Computed values

trigonal In₂Cu₃Sb₄ (P3, no. 143)
functional: r2SCAN+rVV10
magnetic moment: 0.0 μB per atom

monoclinic TaFeO₄ (C2/m, no. 12)
functional: r2SCAN+U+rVV10
magnetic moment: 0.0 μB per atom

AlMo2(BO3)3 (P-3c1)
functional: r2SCAN+U
magnetic moment: 0.0 μB per atom

rocksalt VH
functional: r²SCAN
magnetic moment: 0.1 μB per atom

ZrAg4As3 (Cm)
functional: r2SCAN+rVV10
magnetic moment: 0.0 μB per atom

hexagonal CuFe₃Ta₂ (P6₃/mmc, no. 194)
functional: r²SCAN
magnetic moment: 0.0 μB per atom

Nb7Ge (P21/m)
functional: r²SCAN
magnetic moment: 0.0 μB per atom

monoclinic Ti₃LaO₆ (P2₁/m, no. 11)
functional: r2SCAN+U
magnetic moment: 0.0 μB per atom

LiScRhSb (F-43m)
functional: r²SCAN
magnetic moment: 0.0 μB per atom

monoclinic SnSiF (P2, no. 3)
functional: r2SCAN+rVV10
magnetic moment: 0.0 μB per atom

Tm2CuO4 (I4/mmm)
functional: r2SCAN+U
remark: 4f moments left out
magnetic moment: 0.0 μB per atom

monoclinic AuCuAgNaS₂ (P2/m, no. 10)
functional: r²SCAN
magnetic moment: 0.0 μB per atom